DFT results

* MgZn5S3Te3 in P3m1, #156, neutral vacancy on the tellurium sublattice (site 2 of 3), supercell size: 36 atoms: r²SCAN average displacement of first-nearest-neighbor atoms away from the defect site -0.373 Å, displacement d_max of the most displaced host atom 0.661 Å